{"compound": "Sn4S6SeTe", "space_group": "P3m1", "system": "Se_Sn^× (site 4 of 4), 36-atom cell", "method": "HSE06+D3(BJ)", "density of electronic states g(E) within roughly 0.4 eV on either side of the Fermi level [states/eV per atom]": 0.120}
{"compound": "La5FeAg2 (100)", "space_group": "Pbam", "system": "9.1 Å film", "method": "PBEsol", "mean nearest-neighbour (NN) spacing [Å]": 2.772, "separation of the film's two opposite outermost atomic planes [Å]": 7.537, "closest atom–atom distance [Å]": 2.337}
{"compound": "Ti3Sn", "space_group": "Pm-3m", "system": "tin-site vanadium, 1 in 8", "method": "PBEsol", "ΔE_sub [eV]": 1.25}
{"compound": "Cu8Au", "space_group": "Immm", "method": "PET-OMAD-S (machine-learned potential)", "shear modulus (VRH average) [GPa]": 48.96, "VRH Young's modulus [GPa]": 132.8, "highest Γ-point phonon frequency of the simulation cell [1/cm]": 251.5, "Hill-averaged Poisson ratio": 0.356, "longitudinal sound velocity v_l (polycrystalline) [km s⁻¹]": 4.508, "transverse wave speed c_T in a polycrystalline solid [km s⁻¹]": 2.131}
{"compound": "Sc5Pt4Zn", "space_group": "P4/mmm", "method": "PBEsol", "bulk modulus B [GPa]": 132}
{"compound": "Sr3Pd3Si", "space_group": "P-1", "system": "V_Sr^× (next to 6 Pd and 2 Si), 28-atom cell", "method": "HSE06", "density of electronic states g(E) within roughly 0.4 eV on either side of the Fermi level [states/eV per atom]": 0.353}
{"compound": "SrYAuSe3 (010)", "space_group": "P2_1/m", "system": "10.2 Å film", "method": "HSE06", "EA [eV]": 3.71}
{"compound": "WMn2", "space_group": "Fd-3m", "system": "Ti_Mn, 1 in 16", "method": "r2SCAN", "density of electronic states g(E) within roughly 0.4 eV on either side of the Fermi level [states/eV per atom]": 1.252}
{"compound": "Hf4IrZn3", "space_group": "Pmmm", "method": "r2SCAN", "density of electronic states g(E) within roughly 0.4 eV on either side of the Fermi level [states/eV per atom]": 0.499}
{"compound": "BiAsSe3", "space_group": "R3m", "system": "two-dimensional crystal, 1 layer", "method": "mBEEF", "calculated band gap [eV]": 1.08}
{"compound": "CaAg2Ga (10-10)", "space_group": "R-3m", "system": "5.2 Å film", "method": "HSE06", "remark": "doubtful", "density of electronic states g(E) within roughly 0.2 eV on either side of the Fermi level [states/eV per atom]": 0.382}
{"compound": "Ca3Cu2Al7", "space_group": "C2/m", "system": "Ag_Cu, 1 in 6", "method": "LDA", "density of electronic states g(E) within roughly 0.4 eV on either side of the Fermi level [states/eV per atom]": 0.388}
{"compound": "SnZnSSe", "system": "In_Zn in a sheet, 1 in 9", "method": "r2SCAN", "a-axis length [Å]": 3.890, "thickness excluding van der Waals radii [Å]": 5.223, "doped-site bond distance d_avg, averaged over the 3 nearest neighbours [Å]": 2.498, "ΔA_atom/A_atom [%]": 0.706}
{"compound": "gamma-manganese(IV) oxide (001)", "space_group": "C2/m", "system": "19.6 Å film", "method": "LDA", "remark": "not the ground state", "EA [eV]": 6.92, "measured": "MnO2 (β, P42/mnm): electron affinity = 5.29 eV (pyrolytic, n-type, high vacuum after heat treatment)"}
{"compound": "L11 PtCu", "space_group": "R-3m", "system": "Mo substituting for Cu, 1 in 16", "method": "r2SCAN", "a-axis length [Å]": 2.727, "unit-cell edge length c [Å]": 12.80, "doped-site bond distance d_avg, averaged over the 12 nearest neighbours [Å]": 2.698, "per-atom volume change ΔV/V_0 [%]": 0.924}
{"compound": "NbRuNiAl", "space_group": "I-4m2", "method": "r2SCAN+rVV10", "formation energy from the elements [eV/atom]": -0.47}
{"compound": "TaFe", "space_group": "Pm-3m", "system": "(110) surface, 8.6 Å film", "method": "r2SCAN", "magnetic moment [μB/atom]": 0.36}
{"compound": "GaB4P5", "space_group": "R3m", "method": "PBEsol", "remark": "doubtful: it relaxed to a cell whose proportions differ from the given one's by over 8%", "density of electronic states g(E) within roughly 0.4 eV on either side of the Fermi level [states/eV per atom]": 0.115}
{"compound": "Sc2InC", "space_group": "R-3m", "method": "MS-B86bl", "density of electronic states g(E) within roughly 0.4 eV on either side of the Fermi level [states/eV per atom]": 0.473}
{"compound": "Pb2SnSTe2 (11-20)", "space_group": "P3m1", "system": "4.4 Å film", "method": "HSE06", "E_surf [J/m2]": 0.13}
{"compound": "Ba2CaAu3Sn4", "space_group": "P-4m2", "system": "neutral Ca-on-Ba antisite, 30-atom cell, from the pure elements", "method": "r2SCAN", "formation energy E_f [eV]": 0.73}
{"compound": "Zr2N2Te (11-20)", "space_group": "P6_3/mmc", "system": "3.7 Å film", "method": "PBEsol", "E_surf [J/m2]": 1.13}
{"compound": "MgTe (magnesium telluride)", "space_group": "R-3m", "system": "two-dimensional crystal, 2 layers", "method": "rVV10", "ionisation energy [eV]": 5.78}
{"compound": "MgGaAs (001)", "space_group": "C2", "system": "22.5 Å film", "method": "rVV10", "remark": "doubtful: the cells may differ in a second way, such as a distortion that only some of them made, so their differences needn't come from the stated change", "E_surf [J/m2]": 0.43}